First-principles data

We ran DFT-HSE06 on MgCdHg4S6 (Cm) (remark: doubtful: it includes the strain energy of another functional's geometry) and found that its alloy formation enthalpy from the Cmc21 parent compounds CdHg2S3 and MgHg2S3 is 1.036 meV/atom.